Computed values

Formula  Symmetry  System  Functional  Remark  Formation energy with Fermi level in mid gap [eV]
orthorhombic YScO3  #62  Zr dopant on a Sc site, in the growth that favours it most  r2SCAN with HSE06 band edges  further charges may be stable  -1.00
chalcopyrite MgSiP2  #122  Si self-interstitial, in the growth that favours it most  r2SCAN with HSE06 band edges  further charges may be stable  3.34